Simulation summary

[r2SCAN+U] Ni2Ge3O8(001) surface (C2/m): specific surface energy = 0.56 J m⁻²
[r²SCAN] MnBe2Si(11-20) surface (R3m): specific surface energy = 1.38 J m⁻²
[r2SCAN+rVV10] Ga2Se3 (P-3m1), (10-11) surface (remark: perhaps lowered by a distortion): specific surface energy = 0.24 J m⁻²
[r²SCAN] MnNiAl2(101) surface (P4/mmm): specific surface energy = 1.93 J m⁻²
[r²SCAN] Hf6C(0001) surface (P-31m): specific surface energy = 2.06 J m⁻²
[r²SCAN] LaNi3Cu2(21-30) surface (P6/mmm), spin polarisation off: specific surface energy = 1.74 J m⁻²
[r2SCAN+rVV10] Si23CSe48(11-1) surface (C2): specific surface energy = 0.12 J m⁻²
[r²SCAN] BaAu4Zn6 (P-6m2), (10-10) surface: specific surface energy = 0.79 J m⁻²
[r2SCAN+rVV10] BiInO2 (P63/mmc), (10-10) surface: specific surface energy = 0.90 J m⁻²
[r²SCAN] La3Cu4Sb4(114) surface (Immm): specific surface energy = 0.77 J m⁻²
[r2SCAN+U] Sr16Co7InNb8O48(100) surface (Fm-3m), spin polarisation off: specific surface energy = 1.28 J m⁻²
[PBEsol] Hf3SiN2(20-21) surface (P6_3/mmc): specific surface energy = 1.96 J m⁻²
[RPBE] YCo3B2 (P6/mmm), (10-10) surface, no spin: specific surface energy = 2.12 J m⁻²
[r²SCAN] Lu2IrIn(100) surface (Fm-3m): specific surface energy = 1.07 J m⁻²
[r²SCAN] Ho5Si3C(10-11) surface (P6_3/mcm) (remark: perhaps lowered by a distortion): specific surface energy = 1.20 J m⁻²
[r²SCAN] monazite-type CaSO4(001) surface (P2_1/c): specific surface energy = 0.42 J m⁻²
[r2SCAN+rVV10] Tm4AsS3(100) surface (Pm-3m): specific surface energy = 0.88 J m⁻²
[r2SCAN+rVV10] PbCu2S2(103) surface (Pnma): specific surface energy = 0.60 J m⁻²
[r²SCAN] Zr4O(01-15) surface (R-3): specific surface energy = 2.07 J m⁻²
[r²SCAN] Ta3V7Si6 (Cm), (11-2) surface: specific surface energy = 2.63 J m⁻²
[r2SCAN+D4] AlC4N2H4Br3(20-1) surface (C2/c): specific surface energy = 0.18 J m⁻²
[r2SCAN+rVV10] Sc2HfN(010) surface (Immm): specific surface energy = 1.69 J m⁻²
[r²SCAN] Tb(CN2)F(010) surface (Cmcm): specific surface energy = 0.63 J m⁻²
[r2SCAN+rVV10] ZrRh3B(210) surface (Pm-3m): specific surface energy = 2.69 J m⁻²